According to LAK on r2SCAN geometries, InSb (F-43m) with Ge on 3.12% of the In sites (4.5×10²⁰ cm⁻³) (periodic array of neutral dopants, at the undoped r2SCAN+rVV10 lattice, no spin-orbit coupling) (remark: not checked against measurements) has a number of free electrons per dopant of 1.